Relaxed structures from a DFT study of these cases:
- a 2-atom Sn cluster on monolayer 1T-SnS2
- a single Sn adatom on monolayer 1T-SnS2
- a 3-atom Sn cluster on monolayer 1T-SnS2
- a 4-atom Sn cluster on monolayer 1T-SnS2
- a 5-atom Sn cluster on monolayer 1T-SnS2
- a 6-atom Sn cluster on monolayer 1T-SnS2

They can include metastable forms and reference structures, such as a clean host or a free molecule. Learned potentials proposed many of the starting structures, and made any amorphous part.

A slab (S32Sn21), relaxed in r2SCAN+rVV10:
53
Lattice="14.6212 0 0 7.3106 12.6623 0 0 0 21.4" pbc="T T F"
S 9.254 5.118 1.888
S 5.365 5.186 1.861
S 7.23 8.626 1.862
S 7.332 2.079 1.989
S 3.645 2.152 1.981
S 16.437 5.254 1.996
S 10.944 8.377 1.955
S 14.659 8.409 1.977
S 18.252 8.461 1.997
S 12.803 11.631 1.953
S 16.464 11.597 2.032
S 9.122 11.668 1.992
S 10.996 2.103 2.082
S 14.617 2.148 2.059
S 12.81 5.286 2.089
S 20.129 11.625 2.088
Sn 7.265 6.272 3.17
Sn 9.095 9.499 3.308
Sn 12.838 9.504 3.315
Sn 3.664 0.072 3.408
Sn 5.505 3.161 3.446
Sn 10.901 6.237 3.426
Sn 3.648 6.303 3.424
Sn 20.059 9.496 3.444
Sn 7.326 0.001 3.474
Sn 14.638 0.077 3.525
Sn 9.132 3.128 3.497
Sn 1.841 3.18 3.513
Sn 14.679 6.312 3.494
Sn 16.451 9.508 3.495
Sn 10.973 0.003 3.559
Sn 12.795 3.159 3.577
S 10.985 10.566 4.849
S 5.474 1.056 4.918
S 7.308 4.146 4.928
S 3.678 4.223 4.937
S 12.757 7.47 4.948
S 14.602 10.538 4.936
S 1.862 1.08 4.98
S 9.125 1.054 4.991
S 12.837 1.073 5.047
S 10.951 4.203 5.001
S 14.647 4.237 5.004
S 16.456 7.383 4.954
S 5.412 7.45 4.954
S 7.341 10.523 4.992
S 18.283 10.527 4.984
S 9.151 7.406 5.069
Sn 7.183 6.963 6.941
Sn 12.955 8.35 7.346
Sn 10.861 10.745 7.342
Sn 10.136 7.663 7.434
Sn 7.783 9.885 7.443

A slab (S32Sn21), relaxed in r2SCAN+rVV10:
53
Lattice="14.6212 0 0 7.3106 12.6623 0 0 0 21.4" pbc="T T F"
S 7.008 8.588 1.689
S 18.221 8.438 1.924
S 3.646 2.122 1.991
S 10.965 2.138 2.027
S 14.679 2.089 2.007
S 7.311 2.174 1.961
S 9.326 5.207 2.026
S 16.496 5.243 2.001
S 5.477 5.28 2.01
S 11.077 8.24 1.969
S 14.633 8.43 1.989
S 9.155 11.629 2.019
S 12.787 11.64 1.971
S 16.387 11.629 1.97
S 20.06 11.677 1.963
S 12.79 5.263 2.143
Sn 8.915 9.383 3.305
Sn 12.75 9.49 3.303
Sn 7.311 0.089 3.386
Sn 5.442 3.196 3.428
Sn 9.141 3.166 3.442
Sn 7.297 6.523 3.387
Sn 16.485 9.479 3.388
Sn 20.049 9.533 3.377
Sn 3.64 0.03 3.466
Sn 10.957 0.012 3.452
Sn 12.893 3.093 3.471
Sn 1.856 3.153 3.513
Sn 14.716 6.282 3.457
Sn 3.682 6.366 3.466
Sn 7.3 12.624 3.475
Sn 10.949 6.293 3.585
S 5.498 1.067 4.9
S 9.117 1.056 4.918
S 3.675 4.235 4.948
S 12.909 7.43 4.948
S 16.448 7.382 4.922
S 5.312 7.528 4.949
S 11.039 10.547 4.93
S 7.134 10.612 4.94
S 14.578 10.555 4.857
S 18.222 10.567 4.887
S 1.838 1.037 4.96
S 12.821 1.054 4.956
S 7.375 4.084 5.016
S 14.681 4.209 4.983
S 10.959 4.145 5.082
S 9.423 7.226 5.614
Sn 9.123 4.982 6.802
Sn 13.261 7.718 7.412
Sn 14.575 10.395 7.395
Sn 11.585 10.557 7.393
Sn 10.362 7.906 7.912

A slab (S32Sn21), relaxed in r2SCAN+rVV10:
53
Lattice="14.6212 0 0 7.3106 12.6623 0 0 0 21.4" pbc="T T F"
S 12.766 5.267 1.945
S 14.759 8.387 1.921
S 3.669 2.096 2.029
S 7.284 2.107 2.014
S 10.976 2.103 1.963
S 14.603 2.067 1.982
S 5.504 5.271 2.003
S 9.123 5.284 1.972
S 16.495 5.262 1.969
S 7.343 8.424 2.012
S 10.88 8.374 1.982
S 18.284 8.439 2.044
S 9.13 11.601 2.022
S 20.091 11.598 2.035
S 16.432 11.652 2.04
S 12.8 11.773 1.998
Sn 14.63 6.284 3.332
Sn 9.123 3.186 3.42
Sn 12.798 3.156 3.42
Sn 10.93 6.294 3.444
Sn 12.747 9.544 3.355
Sn 16.432 9.526 3.398
Sn 3.637 0.004 3.512
Sn 10.978 0.046 3.451
Sn 7.287 0.061 3.523
Sn 1.827 3.145 3.46
Sn 5.474 3.168 3.502
Sn 3.698 6.288 3.457
Sn 7.32 6.322 3.491
Sn 5.546 9.452 3.463
Sn 9.152 9.501 3.503
Sn 7.315 12.656 3.481
S 9.167 1.113 4.939
S 12.784 1.065 4.934
S 7.308 4.232 4.943
S 10.967 4.202 4.898
S 14.597 4.216 4.899
S 12.826 7.27 4.924
S 16.433 7.364 4.895
S 1.806 1.054 4.96
S 5.466 1.086 4.993
S 3.665 4.241 4.964
S 5.478 7.352 4.957
S 9.148 7.364 4.953
S 7.303 10.546 4.956
S 10.879 10.603 4.978
S 18.243 10.575 4.966
S 14.707 10.612 5.069
Sn 16.532 11.26 6.923
Sn 13.107 6.542 7.359
Sn 16.11 6.69 7.397
Sn 14.301 9.133 8.015
Sn 16.971 9.028 8.884

A slab (S32Sn21), relaxed in r2SCAN+rVV10:
53
Lattice="14.6212 0 0 7.3106 12.6623 0 0 0 21.4" pbc="T T F"
S 5.505 4.911 1.684
S 18.209 8.623 1.672
S 7.312 8.585 1.767
S 20.139 11.856 1.827
S 16.443 11.632 1.941
S 7.372 2.046 2.007
S 10.961 2.2 2.048
S 16.396 5.223 2.043
S 11.005 8.399 1.986
S 14.622 8.395 2.022
S 12.784 11.568 2.013
S 9.157 11.654 1.996
S 3.615 2.073 2.085
S 14.642 2.192 2.071
S 9.134 5.305 2.131
S 12.806 5.269 2.089
Sn 20.063 9.673 2.925
Sn 3.861 6.314 3.119
Sn 9.147 9.479 3.301
Sn 16.477 9.517 3.341
Sn 10.948 0.058 3.411
Sn 5.54 3.108 3.413
Sn 14.651 0.082 3.455
Sn 7.079 6.258 3.46
Sn 10.982 6.312 3.54
Sn 14.649 6.307 3.542
Sn 12.805 9.488 3.485
Sn 10.979 12.647 3.521
Sn 14.632 12.644 3.473
Sn 1.846 3.18 3.583
Sn 9.118 3.176 3.551
Sn 12.788 3.183 3.565
S 18.408 10.482 4.728
S 7.225 10.448 4.754
S 5.498 1.023 4.945
S 10.925 10.508 4.93
S 14.682 10.535 4.903
S 1.794 1.017 5.01
S 9.195 1.003 4.961
S 12.794 1.018 4.952
S 7.281 4.034 5.018
S 10.967 4.212 5.042
S 14.634 4.221 5.05
S 12.801 7.393 4.977
S 9.157 7.481 4.966
S 16.331 7.532 5.034
S 3.704 4.074 5.066
S 5.298 7.557 5.966
Sn 17.88 6.215 6.69
Sn 9.545 8.348 7.336
Sn 7.393 10.59 7.324
Sn 19.256 9.383 7.814
Sn 6.828 7.562 8.082

A slab (S32Sn21), relaxed in r2SCAN+rVV10:
53
Lattice="14.6212 0 0 7.3106 12.6623 0 0 0 21.4" pbc="T T F"
S 7.23 8.667 1.82
S 9.285 5.099 1.873
S 5.346 5.175 1.866
S 10.948 8.372 1.942
S 12.802 11.637 1.945
S 7.326 2.075 1.989
S 3.641 2.15 1.994
S 16.434 5.252 2.013
S 14.664 8.401 1.969
S 18.247 8.451 1.993
S 16.473 11.609 2.03
S 9.127 11.682 1.991
S 11 2.089 2.092
S 14.616 2.152 2.075
S 12.818 5.282 2.098
S 20.119 11.648 2.092
Sn 7.275 6.284 3.154
Sn 9.09 9.493 3.289
Sn 12.835 9.502 3.299
Sn 3.665 0.07 3.411
Sn 10.893 6.238 3.423
Sn 3.656 6.3 3.435
Sn 20.067 9.494 3.429
Sn 7.322 0.002 3.468
Sn 14.641 0.074 3.529
Sn 9.126 3.134 3.5
Sn 1.843 3.18 3.533
Sn 5.507 3.166 3.456
Sn 14.678 6.312 3.501
Sn 16.454 9.505 3.487
Sn 10.97 0.002 3.562
Sn 12.791 3.16 3.59
S 10.986 10.562 4.835
S 5.473 1.046 4.92
S 7.305 4.129 4.94
S 12.758 7.469 4.939
S 14.602 10.54 4.922
S 9.126 1.042 4.988
S 1.862 1.07 4.992
S 3.678 4.224 4.953
S 10.95 4.208 5.009
S 14.642 4.238 5.018
S 16.452 7.386 4.956
S 5.392 7.467 4.969
S 7.345 10.526 4.983
S 18.283 10.537 4.974
S 12.824 1.058 5.05
S 9.169 7.413 5.077
Sn 7.167 6.969 6.941
Sn 12.958 8.347 7.338
Sn 10.874 10.736 7.329
Sn 10.141 7.655 7.438
Sn 7.802 9.889 7.439

A slab (S32Sn21), relaxed in r2SCAN+rVV10:
53
Lattice="14.6212 0 0 7.3106 12.6623 0 0 0 21.4" pbc="T T F"
S 7.304 2.143 1.93
S 16.464 11.633 1.922
S 3.682 2.092 1.996
S 10.98 2.103 1.955
S 14.629 2.124 2.039
S 5.503 5.269 1.979
S 9.128 5.302 1.987
S 12.753 5.261 2.021
S 16.451 5.277 2.012
S 10.927 8.413 2.034
S 14.609 8.426 1.963
S 18.315 8.418 1.962
S 7.322 8.451 2.034
S 12.796 11.611 1.997
S 20.135 11.614 2.003
S 9.15 11.602 2.051
Sn 16.5 9.522 3.324
Sn 10.976 0.005 3.435
Sn 7.33 0.07 3.387
Sn 1.896 3.131 3.447
Sn 9.124 3.165 3.404
Sn 3.713 6.309 3.44
Sn 14.589 6.317 3.381
Sn 12.737 9.509 3.411
Sn 0.009 0.001 3.511
Sn 12.756 3.128 3.465
Sn 5.497 3.17 3.47
Sn 7.306 6.335 3.492
Sn 10.895 6.301 3.511
Sn 5.5 9.509 3.474
Sn 9.127 9.502 3.54
Sn 10.974 12.655 3.515
S 5.519 1.058 4.934
S 9.134 1.062 4.895
S 3.664 4.23 4.945
S 7.313 4.208 4.93
S 16.428 7.412 4.902
S 14.672 10.58 4.878
S 18.26 10.558 4.91
S 12.774 1.048 4.96
S 1.846 1.075 4.977
S 10.903 4.157 4.957
S 14.604 4.226 4.979
S 5.463 7.39 4.952
S 9.102 7.383 5.003
S 7.297 10.556 4.99
S 10.973 10.555 4.994
S 12.779 7.37 5.071
Sn 13.147 5.331 6.905
Sn 15.359 10.696 7.327
Sn 16.644 8.012 7.431
Sn 13.529 8.447 7.753
Sn 14.942 6.284 8.998

A slab (S32Sn21), relaxed in r2SCAN+rVV10:
53
Lattice="14.6212 0 0 7.3106 12.6623 0 0 0 21.4" pbc="T T F"
S 5.461 5.254 1.936
S 7.279 8.439 1.925
S 3.652 2.132 1.98
S 7.314 2.143 1.996
S 10.964 2.124 2.049
S 14.608 2.117 2.033
S 9.13 5.279 2.001
S 12.835 5.26 2.036
S 16.433 5.255 1.989
S 10.99 8.438 1.962
S 14.656 8.417 2.018
S 18.276 8.455 1.956
S 9.139 11.65 1.958
S 12.79 11.608 2.007
S 16.435 11.605 2.038
S 20.082 11.629 2.002
Sn 9.089 9.528 3.322
Sn 3.646 0.059 3.436
Sn 7.306 0.075 3.445
Sn 3.663 6.319 3.409
Sn 7.241 6.314 3.394
Sn 10.981 6.278 3.413
Sn 12.824 9.475 3.377
Sn 20.094 9.503 3.438
Sn 10.961 0.007 3.508
Sn 14.603 0.008 3.47
Sn 1.827 3.161 3.493
Sn 5.473 3.175 3.474
Sn 9.139 3.175 3.515
Sn 12.795 3.155 3.537
Sn 14.682 6.288 3.512
Sn 16.501 9.483 3.464
S 1.835 1.034 4.948
S 5.468 1.058 4.945
S 3.665 4.229 4.933
S 7.289 4.249 4.938
S 5.479 7.38 4.9
S 9.086 7.416 4.884
S 7.313 10.534 4.911
S 10.955 10.524 4.895
S 12.797 1.042 4.985
S 9.115 1.058 4.975
S 10.96 4.226 4.992
S 14.64 4.191 5.002
S 16.536 7.367 4.96
S 14.625 10.532 4.975
S 18.291 10.539 4.959
S 12.814 7.383 5.072
Sn 14.372 8.716 6.903
Sn 8.615 8.018 7.315
Sn 10.337 10.448 7.424
Sn 11.464 7.519 7.774
Sn 12.671 9.804 9.002

A slab (S32Sn21), relaxed in PBEsol:
53
Lattice="14.5828 0 0 7.2914 12.629 0 0 0 21.3437" pbc="T T F"
S 9.237 5.059 1.819
S 5.33 5.162 1.846
S 7.182 8.633 1.786
S 10.93 8.356 1.874
S 12.787 11.623 1.934
S 9.088 11.671 1.944
S 7.307 2.07 2.008
S 14.573 2.149 2.041
S 3.636 2.16 1.971
S 16.398 5.244 1.998
S 14.66 8.382 1.951
S 18.206 8.434 2.009
S 10.964 2.072 2.083
S 12.795 5.272 2.063
S 16.422 11.574 2.065
S 20.053 11.608 2.09
Sn 7.261 6.28 3.099
Sn 9.068 9.48 3.227
Sn 12.806 9.465 3.252
Sn 3.652 0.079 3.383
Sn 10.854 6.212 3.355
Sn 3.648 6.276 3.443
Sn 20.019 9.47 3.445
Sn 7.296 0.005 3.508
Sn 14.6 0.08 3.504
Sn 9.111 3.128 3.499
Sn 1.833 3.17 3.515
Sn 5.485 3.168 3.462
Sn 14.646 6.297 3.496
Sn 16.412 9.468 3.523
Sn 10.94 0.001 3.587
Sn 12.758 3.152 3.568
S 10.955 10.54 4.799
S 5.441 1.059 4.936
S 12.713 7.448 4.922
S 1.854 1.062 4.976
S 9.097 1.057 5.019
S 12.803 1.06 5.049
S 3.657 4.202 4.963
S 7.296 4.172 4.954
S 10.924 4.2 4.994
S 14.605 4.219 5.01
S 16.413 7.347 4.987
S 5.418 7.421 4.993
S 9.155 7.385 5.029
S 7.326 10.486 4.976
S 14.535 10.481 4.964
S 18.244 10.499 5.009
Sn 7.247 6.694 6.774
Sn 13.048 8.582 7.171
Sn 10.253 7.631 7.338
Sn 10.731 10.734 7.269
Sn 7.801 9.659 7.361

A slab (S32Sn21), relaxed in rev-vdW-DF2:
53
Lattice="14.7316 0 0 7.3658 12.7579 0 0 0 21.5616" pbc="T T F"
S 9.35 5.102 1.834
S 7.258 8.74 1.782
S 5.371 5.196 1.853
S 11.044 8.432 1.896
S 7.38 2.088 2.027
S 3.668 2.174 2.008
S 16.558 5.288 2.021
S 14.804 8.465 1.974
S 18.387 8.52 2.02
S 12.91 11.743 1.959
S 9.192 11.796 1.977
S 11.08 2.092 2.118
S 14.724 2.175 2.081
S 12.929 5.318 2.096
S 16.593 11.696 2.08
S 20.257 11.744 2.11
Sn 7.333 6.344 3.093
Sn 9.161 9.572 3.256
Sn 12.935 9.566 3.291
Sn 3.692 0.079 3.43
Sn 10.963 6.273 3.389
Sn 7.373 0.003 3.537
Sn 14.75 0.084 3.545
Sn 5.544 3.198 3.498
Sn 9.201 3.158 3.538
Sn 3.685 6.335 3.464
Sn 14.798 6.36 3.527
Sn 20.223 9.573 3.451
Sn 11.05 0.001 3.625
Sn 1.854 3.202 3.568
Sn 12.888 3.183 3.624
Sn 16.579 9.57 3.55
S 11.065 10.653 4.862
S 1.872 1.073 5.036
S 5.499 1.064 4.986
S 3.701 4.249 5.015
S 7.367 4.193 5.002
S 11.033 4.244 5.049
S 16.578 7.426 5.023
S 5.445 7.519 5.035
S 12.853 7.517 4.968
S 7.389 10.597 5.018
S 14.699 10.601 5.005
S 18.433 10.608 5.045
S 9.194 1.063 5.067
S 12.933 1.067 5.108
S 14.753 4.271 5.069
S 9.258 7.454 5.11
Sn 7.245 6.776 6.825
Sn 13.197 8.539 7.275
Sn 10.329 7.696 7.444
Sn 7.851 9.799 7.429
Sn 10.89 10.83 7.356

A slab (S32Sn21), relaxed in PBEsol:
53
Lattice="14.5828 0 0 7.2914 12.629 0 0 0 21.3437" pbc="T T F"
S 3.686 2.083 1.949
S 7.307 2.154 1.918
S 14.569 8.402 1.91
S 12.768 11.599 1.94
S 16.442 11.618 1.907
S 10.954 2.094 1.977
S 14.572 2.108 2.02
S 12.711 5.228 2.009
S 5.505 5.258 1.962
S 9.107 5.288 2.001
S 16.416 5.266 1.965
S 7.288 8.428 2.035
S 10.877 8.385 1.997
S 18.273 8.395 1.958
S 9.112 11.567 2.024
S 20.07 11.578 2.016
Sn 14.554 6.292 3.329
Sn 12.692 9.496 3.326
Sn 16.45 9.502 3.306
Sn 7.319 0.076 3.362
Sn 1.899 3.114 3.396
Sn 9.105 3.159 3.44
Sn 3.709 6.284 3.422
Sn 10.945 0.003 3.468
Sn 12.728 3.114 3.482
Sn 5.49 3.16 3.452
Sn 7.287 6.321 3.507
Sn 10.859 6.292 3.523
Sn 5.479 9.482 3.5
Sn 9.098 9.478 3.528
Sn 7.3 12.626 3.509
Sn 10.944 12.623 3.476
S 14.61 10.55 4.838
S 5.503 1.05 4.911
S 9.097 1.048 4.925
S 3.655 4.208 4.922
S 7.283 4.198 4.949
S 16.367 7.367 4.883
S 18.185 10.523 4.947
S 12.751 1.039 4.983
S 1.853 1.075 4.956
S 10.9 4.146 5.021
S 14.585 4.212 4.968
S 5.436 7.357 4.968
S 9.064 7.384 5.021
S 7.287 10.532 5.003
S 10.961 10.527 4.96
S 12.761 7.409 5.054
Sn 13.059 5.362 6.762
Sn 15.446 10.663 7.218
Sn 16.509 7.886 7.393
Sn 13.424 8.537 7.563
Sn 14.641 6.342 8.996

A slab (S32Sn21), relaxed in rev-vdW-DF2:
53
Lattice="14.7316 0 0 7.3658 12.7579 0 0 0 21.5616" pbc="T T F"
S 7.37 2.174 1.94
S 14.725 8.483 1.929
S 16.602 11.732 1.922
S 3.724 2.103 1.986
S 11.068 2.115 1.979
S 14.731 2.128 2.039
S 5.556 5.311 1.996
S 9.193 5.347 2.016
S 12.847 5.285 2.025
S 16.587 5.318 1.998
S 10.981 8.48 2.019
S 18.461 8.477 1.98
S 12.893 11.719 1.972
S 20.281 11.694 2.029
S 7.366 8.512 2.062
S 9.21 11.686 2.057
Sn 16.62 9.598 3.334
Sn 7.39 0.077 3.395
Sn 1.92 3.145 3.438
Sn 14.704 6.358 3.366
Sn 12.821 9.589 3.369
Sn 11.058 0.004 3.482
Sn 12.859 3.146 3.496
Sn 5.545 3.194 3.502
Sn 9.196 3.192 3.453
Sn 3.748 6.349 3.467
Sn 7.361 6.386 3.548
Sn 5.538 9.58 3.528
Sn 7.375 12.755 3.544
Sn 11.056 12.751 3.529
Sn 10.967 6.359 3.551
Sn 9.192 9.575 3.573
S 16.536 7.451 4.941
S 14.772 10.664 4.893
S 1.867 1.087 5.012
S 5.562 1.06 4.971
S 9.196 1.063 4.954
S 12.877 1.054 5.016
S 7.363 4.239 4.997
S 11.004 4.171 5.049
S 14.726 4.248 5.014
S 3.689 4.255 4.984
S 5.492 7.439 5.018
S 11.062 10.639 5.024
S 18.384 10.636 4.977
S 9.154 7.458 5.075
S 12.888 7.468 5.125
S 7.356 10.64 5.05
Sn 13.176 5.374 6.838
Sn 15.521 10.787 7.323
Sn 16.686 7.996 7.475
Sn 13.526 8.582 7.672
Sn 14.83 6.367 9.081

A slab (S32Sn22), relaxed in r2SCAN+rVV10:
54
Lattice="14.6212 0 0 7.3106 12.6623 0 0 0 21.4" pbc="T T F"
S 7.33 8.442 1.948
S 10.93 8.429 1.942
S 14.578 8.495 1.943
S 12.753 11.602 1.935
S 16.446 11.579 1.936
S 14.628 2.132 2.047
S 3.646 2.153 2.048
S 7.342 2.164 2.021
S 10.947 2.164 2.031
S 5.479 5.233 2.027
S 12.773 5.224 2.024
S 9.155 5.251 2.007
S 18.301 8.42 1.993
S 9.12 11.605 1.983
S 20.15 11.6 1.952
S 16.494 5.231 2.062
Sn 16.434 9.473 3.311
Sn 7.268 0.026 3.358
Sn 10.998 0.022 3.371
Sn 5.548 9.489 3.387
Sn 9.137 9.501 3.432
Sn 12.72 9.49 3.372
Sn 0.015 0.005 3.473
Sn 3.642 0.009 3.461
Sn 5.477 3.152 3.531
Sn 9.145 3.206 3.52
Sn 12.812 3.159 3.539
Sn 3.703 6.269 3.492
Sn 7.332 6.319 3.46
Sn 10.961 6.328 3.473
Sn 14.582 6.302 3.477
Sn 1.824 3.158 3.553
S 14.588 10.566 4.827
S 18.299 10.554 4.838
S 5.515 1.05 4.949
S 5.522 7.441 4.949
S 9.143 7.401 4.922
S 7.311 10.533 4.92
S 10.962 10.535 4.908
S 1.825 1.047 4.976
S 9.122 0.967 4.95
S 12.782 1.039 4.953
S 3.67 4.195 5.022
S 7.324 4.2 4.978
S 10.957 4.211 4.985
S 14.618 4.154 5.031
S 12.705 7.483 4.963
S 16.486 7.56 5.089
Sn 14.916 7.806 7.333
Sn 18.134 7.894 7.31
Sn 13.935 10.831 7.323
Sn 18.958 10.942 7.319
Sn 9.101 0.142 7.62
Sn 16.467 9.998 8.619

A slab (S32Sn22), relaxed in r2SCAN+rVV10:
54
Lattice="14.6212 0 0 7.3106 12.6623 0 0 0 21.4" pbc="T T F"
S 6.969 2.245 1.548
S 11.249 2.339 1.556
S 16.51 11.245 1.551
S 9.156 5.399 2.014
S 20.2 11.529 2.016
S 12.679 11.562 2.01
S 3.564 2.087 2.063
S 14.674 2.082 2.071
S 5.479 5.337 2.069
S 16.448 5.276 2.098
S 12.817 5.365 2.066
S 14.571 8.409 2.068
S 18.342 8.375 2.065
S 7.351 8.451 2.078
S 10.937 8.472 2.076
S 9.126 11.566 2.077
Sn 7.475 0.058 2.982
Sn 10.835 0.111 2.991
Sn 9.104 2.996 2.988
Sn 5.465 3.159 3.345
Sn 16.464 9.485 3.347
Sn 12.796 3.183 3.351
Sn 7.351 6.355 3.516
Sn 10.974 6.384 3.526
Sn 5.525 9.462 3.527
Sn 12.753 9.52 3.513
Sn 7.311 12.614 3.517
Sn 10.917 12.644 3.523
Sn 16.43 3.171 3.584
Sn 3.659 6.312 3.584
Sn 14.635 6.344 3.584
Sn 9.139 9.497 3.588
S 5.48 1.07 4.905
S 10.981 4.218 4.911
S 18.265 10.538 4.911
S 1.801 1.007 5.019
S 12.866 1.193 4.991
S 3.682 4.17 4.983
S 7.154 4.214 4.987
S 14.564 4.223 4.985
S 5.538 7.385 5.021
S 9.15 7.379 5.043
S 12.767 7.435 5.019
S 16.478 7.435 4.984
S 14.705 10.425 4.984
S 7.299 10.545 5.043
S 10.969 10.567 5.041
S 9.137 1.056 5.647
Sn 11.297 1.084 6.998
Sn 8.031 2.913 6.997
Sn 15.392 11.832 6.996
Sn 5.668 1.041 7.436
Sn 10.858 4.066 7.442
Sn 18.194 10.722 7.441

A slab (S32Sn22), relaxed in r2SCAN+rVV10:
54
Lattice="14.6212 0 0 7.3106 12.6623 0 0 0 21.4" pbc="T T F"
S 7.341 8.422 1.94
S 10.935 8.422 1.944
S 20.139 11.617 1.949
S 3.655 2.136 2.045
S 7.316 2.145 2.021
S 10.96 2.144 2.022
S 14.621 2.134 2.046
S 5.488 5.236 2.018
S 12.788 5.235 2.023
S 9.142 5.259 2.001
S 14.597 8.436 1.958
S 18.295 8.425 1.965
S 9.137 11.617 1.983
S 12.759 11.618 1.952
S 16.446 11.591 1.951
S 16.456 5.259 2.058
Sn 16.444 9.464 3.307
Sn 7.275 0.029 3.385
Sn 11 0.025 3.385
Sn 5.544 9.487 3.378
Sn 9.138 9.499 3.429
Sn 12.732 9.486 3.381
Sn 0.011 0.007 3.467
Sn 3.644 0.008 3.469
Sn 5.477 3.158 3.529
Sn 9.139 3.201 3.52
Sn 12.803 3.159 3.531
Sn 16.447 3.166 3.545
Sn 3.701 6.285 3.485
Sn 7.325 6.322 3.455
Sn 10.957 6.324 3.463
Sn 14.579 6.292 3.489
S 14.608 10.567 4.845
S 18.289 10.566 4.844
S 5.542 7.428 4.941
S 9.136 7.398 4.916
S 7.32 10.542 4.911
S 10.955 10.543 4.913
S 1.826 1.037 4.972
S 5.497 1.041 4.957
S 9.135 0.964 4.974
S 12.782 1.037 4.955
S 3.675 4.2 5.019
S 7.306 4.232 4.977
S 10.971 4.231 4.979
S 14.603 4.192 5.023
S 12.727 7.435 4.951
S 16.456 7.553 5.097
Sn 13.932 10.809 7.34
Sn 18.945 10.861 7.34
Sn 14.878 7.797 7.364
Sn 18.066 7.838 7.361
Sn 9.111 0.085 7.649
Sn 16.447 9.957 8.667

A slab (S32Sn22), relaxed in r2SCAN+rVV10:
54
Lattice="14.6212 0 0 7.3106 12.6623 0 0 0 21.4" pbc="T T F"
S 9.096 5.232 1.931
S 3.638 2.111 2.012
S 7.297 2.098 1.97
S 10.987 2.112 2.025
S 14.647 2.088 2.036
S 12.813 5.246 2.017
S 5.446 5.26 1.963
S 16.456 5.252 2.008
S 7.272 8.442 1.961
S 10.941 8.449 1.955
S 14.648 8.42 1.97
S 18.282 8.441 2.003
S 12.78 11.649 1.985
S 16.462 11.615 2.006
S 20.121 11.617 2.039
S 9.157 11.655 2.031
Sn 10.929 6.303 3.317
Sn 9.113 3.132 3.42
Sn 5.467 3.16 3.447
Sn 7.257 6.309 3.392
Sn 9.064 9.528 3.382
Sn 12.823 9.524 3.356
Sn 0.003 0.001 3.538
Sn 3.669 0.049 3.509
Sn 7.319 0.008 3.459
Sn 12.852 3.116 3.494
Sn 1.835 3.165 3.524
Sn 14.668 6.315 3.465
Sn 18.273 6.329 3.479
Sn 16.468 9.496 3.454
Sn 20.091 9.502 3.488
Sn 18.284 12.659 3.5
S 7.303 4.221 4.917
S 5.496 7.375 4.939
S 9.143 7.373 4.873
S 12.781 7.423 4.879
S 14.615 10.557 4.931
S 1.841 1.06 5.002
S 5.508 1.08 4.957
S 9.13 1.067 4.954
S 12.797 1.053 5.004
S 3.675 4.223 4.957
S 14.627 4.242 4.988
S 10.931 4.263 4.965
S 16.451 7.398 4.957
S 7.32 10.536 4.97
S 11.001 10.54 4.977
S 18.27 10.543 4.963
Sn 9.671 4.109 7.309
Sn 12.31 10.721 7.271
Sn 8.557 6.921 7.379
Sn 13.421 7.883 7.371
Sn 11.428 6.097 8.536
Sn 10.542 8.745 8.534

A slab (S32Sn22), relaxed in PBEsol:
54
Lattice="14.5828 0 0 7.2914 12.629 0 0 0 21.3437" pbc="T T F"
S 6.976 2.209 1.615
S 11.185 2.325 1.614
S 16.472 11.252 1.615
S 14.624 2.096 2.043
S 5.455 5.302 2.043
S 9.145 5.386 1.979
S 7.329 8.429 2.02
S 10.91 8.447 2.02
S 14.555 8.388 2.043
S 9.104 11.54 2.02
S 12.637 11.541 1.979
S 20.143 11.488 1.979
S 3.568 2.084 2.053
S 12.781 5.339 2.053
S 16.406 5.262 2.088
S 18.285 8.363 2.052
Sn 7.422 0.02 3.045
Sn 10.854 0.103 3.044
Sn 9.067 3.034 3.044
Sn 5.442 3.155 3.377
Sn 12.771 3.181 3.376
Sn 16.421 9.45 3.377
Sn 7.337 6.345 3.469
Sn 10.948 6.383 3.503
Sn 5.522 9.428 3.504
Sn 9.114 9.472 3.54
Sn 12.71 9.496 3.469
Sn 7.295 12.574 3.469
Sn 10.872 12.604 3.504
Sn 16.383 3.159 3.575
Sn 3.656 6.294 3.575
Sn 14.596 6.334 3.575
S 5.458 1.054 4.925
S 10.944 4.217 4.925
S 18.232 10.515 4.925
S 1.783 0.997 5.005
S 12.85 1.182 5.003
S 3.671 4.156 4.995
S 7.135 4.222 5.004
S 14.524 4.215 4.995
S 5.537 7.361 5.006
S 9.126 7.374 5.012
S 12.731 7.429 5.005
S 16.44 7.415 4.995
S 14.65 10.381 5.005
S 7.291 10.51 5.012
S 10.925 10.531 5.012
S 9.114 1.052 5.446
Sn 11.199 1.083 6.944
Sn 8.046 2.842 6.944
Sn 15.39 11.862 6.944
Sn 5.691 1.039 7.444
Sn 10.814 4.024 7.443
Sn 18.129 10.723 7.443

A slab (S32Sn22), relaxed in rev-vdW-DF2:
54
Lattice="14.7316 0 0 7.3658 12.7579 0 0 0 21.5616" pbc="T T F"
S 7.027 2.24 1.581
S 11.315 2.363 1.584
S 16.647 11.345 1.582
S 9.228 5.445 2.007
S 12.767 11.648 2.006
S 20.357 11.611 2.008
S 3.591 2.108 2.072
S 14.779 2.105 2.075
S 16.573 5.316 2.115
S 5.519 5.368 2.074
S 12.92 5.404 2.074
S 18.476 8.435 2.073
S 7.409 8.515 2.072
S 11.018 8.537 2.072
S 14.689 8.475 2.074
S 9.195 11.653 2.072
Sn 7.521 0.034 3.032
Sn 10.942 0.117 3.036
Sn 9.158 3.038 3.034
Sn 5.501 3.182 3.379
Sn 12.894 3.212 3.382
Sn 16.591 9.553 3.38
Sn 7.411 6.407 3.529
Sn 11.058 6.439 3.542
Sn 5.572 9.53 3.542
Sn 12.844 9.593 3.528
Sn 7.368 12.705 3.529
Sn 10.992 12.736 3.541
Sn 16.549 3.195 3.618
Sn 3.691 6.356 3.618
Sn 14.748 6.397 3.618
Sn 9.207 9.568 3.606
S 5.53 1.063 4.946
S 11.045 4.249 4.948
S 18.413 10.635 4.948
S 12.976 1.208 5.042
S 3.711 4.193 5.038
S 7.196 4.254 5.04
S 14.666 4.258 5.039
S 16.61 7.496 5.039
S 14.815 10.486 5.039
S 1.811 1.008 5.063
S 5.588 7.443 5.064
S 9.222 7.439 5.081
S 12.857 7.496 5.063
S 7.356 10.62 5.081
S 11.044 10.646 5.08
S 9.207 1.064 5.659
Sn 11.383 1.096 7.056
Sn 8.09 2.932 7.056
Sn 15.512 11.92 7.056
Sn 5.688 1.046 7.487
Sn 10.95 4.119 7.49
Sn 18.347 10.783 7.49
